DFT results

Compound; Symmetry; Theory; Volume-specific absorption cross-section σ_abs/V of a small sphere in H₂O (400–700 nm) [μm²/μm³]; Volume-specific absorption cross-section σ_abs/V of a small sphere in H₂O (700–1350 nm) [μm²/μm³]
AlAu2BaSe4; I222, #23; r2SCAN+rVV10; 7.1; 7.8
ordered Ba0.5Ca0.5Pd2; F-43m, #216; DFT-r2SCAN; 18; 4.2